Task: estimate the r2SCAN+rVV10 result for C14H14O2Se (P-1).
Answer: electron DOS effective mass 3.4 m0, effective density of states at the conduction band edge at 300 K 1.6e+20 per cm³, energy of the next conduction band above the lowest one 0.11 eV, mh* 24 m0, density-of-states mass md* for holes 12 m0 and NV (300 K) 1e+21 per cm³